Calculated properties

- a-SiO₂ with a surface OH coverage of 4.1 per nm², reaction O-H* + Hf(NMe2)4 → O-Hf(NMe2)3* + HNMe2 (Hf(NMe2)4 = tetrakis(dimethylamido)hafnium) at a full inhibitor layer of acetic acid (bound by AcOH + OH* → C2H3O2* + H2O; 3.4 per nm²), less one molecule per cell,, surface cell area 1.45 nm², p = 10 Pa: transition-state theory on ωB97M-V//r2SCAN+rVV10 (remark: not checked against measurements; from a constrained structure, not a true saddle; one patch of a glass that a learned potential made; the slab has a lower form; with estimated vibrations) activation energy for reaction out of the adsorbed state from the Arrhenius equation at 250 °C 0.20 eV, log10 of the forward rate constant from the adsorbed state (s⁻¹) at 250 °C 11.1, log10 of the backward rate constant (s⁻¹) at 250 °C -3.3, log10 of the reactive sticking coefficient at 250 °C -1.9